First-principles data

Crystal & System & Theory & Remark & Infrared intensity gained (per cell, as that of one line of the same height) [km/mol] \\
\hline
otherwise H-covered Si(001)-2×1 & gain peak (mostly the symmetric Ge-H stretch of GeH3 bonded to Ge) in the infrared difference spectrum (after less before, reacting groups only, field normal to the surface, 20 cm-1 line width) of the step Ge2H6(g) → GeH3* + GeH3* (at the two atoms of one dimer (bare Ge and bare Ge)), 2.4 nm² cell & r2SCAN+rVV10 & not checked against measurements; this method's intensities are noisy on Si and Ge, and weak ones by twofold or more; the product may have lower forms & 53 \\